With PBEsol ΔSCF on r2SCAN+rVV10 geometries, we obtain for an S atom (bonded to H and C, and to Ti of the surface) of intact adsorbed MeSH on hydroxylated anatase TiO$_2$(001) surface (4.7 terminal OH/nm²) (θ = 0.78 nm⁻²) (remark: its lab check passed, but had no case like this; the real surface's full reconstruction is left out) a core-level S 2p3/2 binding energy (from the vacuum level of the adsorbate-free surface, calibrated to one measured line) of 169.19 eV.

Calculations on the step Ru(CH$_3$NC(CH$_3$)NCH$_2$)* → Ru* + CH$_3$NC(CH$_3$)NCH$_2$* on the Al/Ru-terminated RuAl(110) surface with RPBE//rev-vdW-DF2 (remark: this method puts whole depositions too far uphill) yield a reaction energy (each species adsorbed separately) of 0.26 eV.

Calculations on an MFM capacitor at V = 0 (film: Pca21 Hf$_{0.5}$Zr$_{0.5}$O$_2$ (001), both electrodes: MoN (0001) with Mo termination) (single-domain ordered-alloy film of 8 cation layers, abrupt interfaces, NiAs-type MoN coherently strained to the film, cubic fluorite as the polarization reference) with TASK on r2SCAN+rVV10 geometries (remark: the same calculation in HSE06 missed its lab check; the electrode is strained by up to 8.1%) yield an electron barrier (interface that the polarization points away from) of 1.59 eV, an electron barrier (interface that the polarization points toward) of 2.61 eV, a hole barrier (interface that the polarization points away from) of 3.76 eV and a hole barrier (interface that the polarization points toward) of 2.74 eV.

With r2SCAN+rVV10, we obtain for the reaction Ge-O + CH3OH → Ge-OCH3 + H-O of one molecule with one Ge-O bond in glassy GeO$_2$ (at the saddle point for breaking one 1.75 Å bond between the attacked Ge (bonded to 4 O) and the leaving O (bonded to 2 Ge, bond angle 113°), selected for its low transition state) (remark: a learned potential made the glass; the attacked bond doesn't fully break) an imaginary wavenumber with the rest of the glass held still of 917 cm-1, a distance from the attacked Ge to the leaving O of 1.98 Å, a distance from the attacked Ge to the molecule's O of 1.87 Å, a distance from the molecule's O to the transferred H of 1.22 Å and a distance from the leaving O to the transferred H of 1.22 Å.

With RPBE//rev-vdW-DF2, we obtain for the reaction HCOOH* → CHOH* + O* on Rh(211) precovered with 9.4 CO per nm² (1.07 nm² cell) (remark: the barrier may be too high, as the path starts above the reactants' lowest state) a reverse activation barrier from the separately adsorbed products of 1.21 eV, an energy of the transition state relative to the gas-phase reactant of 3.10 eV and an energy of the transition state less that on the clean surface, both relative to the gas of 2.33 eV.

Calculations on the reaction N2H4* → NH2NH* + H* on Ru(10-15) precovered with 1.8 acac per nm² (1.69 nm² cell, acac: acetylacetonate) with harmonic transition-state theory on rev-vdW-DF2 (remark: this method missed its lab check on clean surfaces' barriers; any barrier to entering the layer is left out) yield a log10 of the reaction probability per collision from the gas (300 °C, if the layer doesn't block it) of 0.0.

Calculations on Hf on Si's site near the interface of HfO2 on Si(001) (1.3 Å into the Si from interface 2, the lower (001) face of Si against HfO2, at a site bonded to 4 Si) with HSE06 (remark: one site in one model; a metastable level; includes a wider rearrangement of the stack; not converged with the cell's size; its depth differs with its charge) yield a transition level above valence band of Si (+2/+1) of 1.13 eV, a transition level below conduction band of Si (+2/+1) of -0.01 eV, a transition level above valence band of amorphous HfO2 (+2/+1) of 3.99 eV and a transition level below conduction band of amorphous HfO2 (+2/+1) of 1.57 eV.

With RPBE + harmonic transition-state theory on rescaled r2SCAN geometries and vibrations, we obtain for sulfur interstitial migration in PtAl$_2$ in Fm-3m (S replacing Pt at rest, the Pt atom kicked out, gas reference H$_2$S and H$_2$ at 1 bar each, dilute, no compounds formed) (remark: not checked against measurements; the lowest interstitial has a host atom off its site, which may take a high barrier to reach; in the undisturbed crystal it would dissolve less, bind to vacancies much more strongly and perhaps move faster) a log10 of the permeability in atoms/(m s) (100 °C) of -11.5, a log10 of the permeability in atoms/(m s) (400 °C) of 2.6 and a log10 of the permeability in atoms/(m s) (800 °C) of 9.2.

With HSE06 ΔSCF on r2SCAN+rVV10 geometries, we obtain for a C atom (bonded to 3 H and C) of intact adsorbed BuSH on hydroxylated monoclinic ZrO$_2$(-111) surface (4.5 bridging OH/nm²) (θ = 0.75 nm⁻²) (remark: its lab check passed, but had no case like this; at best metastable, as a reacted form is lower; a bond of the surface opens) a core-level C 1s binding energy (from the vacuum level of the adsorbate-free surface, calibrated to one measured line) of 289.54 eV.

Calculations on the aqueous cleavage of the Hf-O bond of Hf(OH)3-OSi(OH)3 (a cluster model of a silicate of Hf) by HCl (3 further explicit waters, etchant at 1 mol/L, its parts already together, a path on which the metal first binds the new group) with ωB97M-V/C-PCM//B3LYP-D4 (remark: this method missed its lab check; the metal has fewer neighbors than in many solids, so may react far more easily than its film; the metal may hold too few waters; ωB97M-V's barriers on metals are below measured ones; forms with a further bridge, which can be much lower, were left out) yield a Gibbs energy barrier at 25 °C (largest rise from the reactants or any minimum reached first) of 64.9 kJ/mol and a log10 of the Eyring rate per bond in s⁻¹ (25 °C, 1 mol/L of preassociated etchant) of 1.4.

With PBEsol ΔSCF on HSE06 geometries, we obtain for a Ga atom (bonded to 4 O at 1.80 to 1.88 Å; bonded to the added O; 2.9 Å into the amorphous InGaZnO4 from the interface) at interstitial O (charge 0; 1.7 Å into the amorphous InGaZnO4 from the interface) in a stack of non-crystalline SiO$_2$ layer over a non-crystalline InGaZnO$_4$ underlayer (remark: atoms' shifts narrowly missed their lab check; one small model of the interface) a core-level Ga 2p binding-energy shift (relative to the mean line inside the amorphous InGaZnO4 without the defect) of -0.08 eV, an initial-state part of the Ga 2p shift (relative to the mean line inside the amorphous InGaZnO4 without the defect) of -0.11 eV and a final-state (screening) part of the Ga 2p shift (relative to the mean line inside the amorphous InGaZnO4 without the defect) of 0.03 eV.

With LAK with a full core hole on r2SCAN geometries, we obtain for an O atom (neighbours Ga at 1.81 Å (which has 4 O), Ga at 1.86 Å (5 O), Ga at 2.08 Å (4 O); 2.18 Å from the defect) at an O vacancy (charge 0; the missing O was bonded to 3 Ga; nearest metals Ga at 1.4 Å, Ga at 1.7 Å, Ga at 2.3 Å, Ga at 3.0 Å and Ga at 3.6 Å) in non-crystalline Ga$_2$O$_3$ (remark: such values missed their lab check; a learned potential made the glass) a shift of the onset of the O K-edge absorption (relative to the same atom without the defect) of -0.42 eV and a shift of the centroid of the O K-edge absorption (relative to the same atom without the defect) of -0.06 eV.

With HSE06, we obtain for a Si dangling bond (backed by three N) with added F near the interface of Si3N4 on the polar faces of Al0.25Ga0.75N (1.0 Å into the amorphous Si3N4 from interface 2, the N face, (000-1), of Al0.25Ga0.75N against Si3N4) (remark: one site in one model; shallow levels aren't counted; a lower structure may be missing; the carrier is trapped on other atoms nearby) a stable charge with the Fermi level at the VBM of Al0.25Ga0.75N of 2 e and a stable charge with the Fermi level at the CBM of Al0.25Ga0.75N of 0.00 e.

Calculations on Zn(C2H5)F adsorbed on Pt(111) with RPBE//rev-vdW-DF2 (remark: the same calculation in rev-vdW-DF2 missed its lab check) yield an adsorption energy (negative if bound) of -0.19 eV and a formation energy (against Zn(s), CH4(g), HF(g) and H2(g)) of 1.47 eV.

With r2SCAN on r2SCAN+rVV10 geometries, we obtain for a surface C atom (bonded to 3 H, and to N of the adsorbate; 0.8 Å above the adsorbate-free surface's top heavy atom) beside reacted NH3 (split into CH5N (with CH3 from the slab, with no bond to the surface) and H (on O)) on α-cristobalite SiO$_2$(101) slab carrying 4.9 OCH$_3$ per nm² of surface (θ = 0.61 nm⁻²) (remark: other products may be lower) a Bader charge of C (ground state) of 0.45 e and a Bader charge of C (with the core hole, counting its charge) of -0.73 e.

Calculations on an O atom (bonded to 1 In, 1 Ga and 2 Zn; to 1 In and 2 Zn without the defect; 2.61 Å from the defect) at interstitial H (charge -1; as H on metal; nearest metals Zn at 1.6 Å, Zn at 1.7 Å, Ga at 2.5 Å, Zn at 2.5 Å and Ga at 3.0 Å) in amorphous In-Ga-Zn oxide (In:Ga:Zn = 2:1:3) with HSE06 on r2SCAN geometries (remark: such values missed their lab check; a learned potential made the glass; usually not the lowest form at this charge) yield a quadrupole coupling C_Q of ¹⁷O of -2.18 MHz.

Calculations on gaseous Nb(O)H2 (name: dihydridooxoniobium) with G0W0@ωB97X-D3(BJ)//ωB97X-D3(BJ) (remark: not checked against measurements) yield a binding energy of occupied level 7 (counted from the highest, with levels of like energy grouped) of 27.4 eV.

With DD-r2SCAN, we obtain for As on N's site next to a vacancy of N in wurtzite GaN in P63mc (net spin 0 μB at charge +1 and 1 μB at charge 0, in a metastable form at charge +1) (remark: such values missed their lab check) an emission width at 0 K (hole capture at charge 0) of 0.39 eV.

With HSE06, we obtain for copper incorporated on the silicon sublattice ($\mathrm{Cu_{Si}}$) in zincblende SiGe (chemically ordered alloy, total spin moment of 1 μ_B in the -2 charge state and 0 μ_B in the -3 charge state) a mass-weighted displacement ΔQ between the charge states (-2/-3) of 2.15 amu^½ Å and a largest displacement of an atom between the charge states (-2/-3) of 0.09 Å.

With RPBE//r2SCAN+rVV10, we obtain for the reaction Al(CF3COO)2* + F* + CF3COOH(g) → Al(CF3COO)3* + HF(g) at a top Al atom (originally bonded to 6 F) on α-AlF$_3$(01-12), six-coordinated site (simulation cell with a 1.92 nm² cross-section parallel to the surface) (remark: not checked against measurements; a state may be metastable) a reaction energy of the ligand's uptake of 2.01 eV.

Calculations on surface decomposition of MoOBr$_2$* to MoOBr* + Br* on the Si termination of Mo$_5$Si$_3$(110) with harmonic transition-state theory on optB88-vdW//rev-vdW-DF2 (remark: the same calculation in rev-vdW-DF2 missed its lab check on barriers) yield a log10 of the forward rate constant in s⁻¹ (200 °C) of 3.6, a log10 of the forward rate constant in s⁻¹ (300 °C) of 5.4, a log10 of the forward rate constant in s⁻¹ (400 °C) of 6.6 and a log10 of the backward rate constant in s⁻¹ (300 °C, per site at unit coverages) of 3.4.

With ωB97M-V without VV10//ωB97X-D3(BJ), we obtain for gaseous MnCp(CO)2(NH3) (name: amminedicarbonyl(cyclopentadienyl)manganese) (remark: not checked against measurements) a mean static electronic polarizability of 17.6 Å³.

Calculations on the germanium–vacancy complex ($\mathrm{Ge_{Al}}$–$\mathrm{V_{N}}$) in AlN (charge -1, spin 1/2, about Cs symmetry, nucleus: Al with 4 N at 1.86 to 1.90 Å, 5.27 Å from the atom with the most spin, mean of 2 alike) with PBEsol on HSE06 geometries (remark: this charge is never the stable one; rough, as it's sensitive to the k-mesh; the isotropic part lacks core polarization) yield an isotropic ²⁷Al hyperfine coupling a of 15.9 MHz and an axial ²⁷Al hyperfine coupling b (A∥ = a + 2b) of 1.55 MHz.

Calculations on a Ga atom (bonded to 5 O; 3.51 Å from the defect) at interstitial H (charge -1; as H on metal; nearest metals In at 1.8 Å, In at 1.9 Å, Zn at 2.7 Å, Zn at 3.0 Å and In at 3.2 Å) in non-crystalline In–Ga–Zn oxide with [In]:[Ga]:[Zn] = 2:1:1 with LAK on r2SCAN geometries (remark: such values missed their lab check; a learned potential made the glass; usually not the lowest form at this charge) yield a quadrupole coupling C_Q of ⁷¹Ga of -11.0 MHz.